DFT results

CmPt2 (Fd-3m), at 3 GPa | DFT (PBEsol) (remark: doubtful) | spin polarisation near the Fermi level -7.54 %
PbCoIrMn (F-43m), on the lattice of MnIrCoGe | optB88-vdW | theoretical band gap 0.0 eV
HfAuAg (I4mm) | DFT (LDA) | lowest optical phonon at the zone centre (negative if imaginary) 113.0 cm⁻¹
TaPd2Cu (P4/mmm) | DFT (r2SCAN) | volume 15 Å³/atom